DFT results

| compound | space group | theory | remark | maximum zone-center phonon frequency (no LO-TO splitting) [cm⁻¹] |
|---|---|---|---|---|
| TiSiO4 | Cmmm | MACE-MPA-0 (machine-learned potential) | without LO-TO splitting | 833 |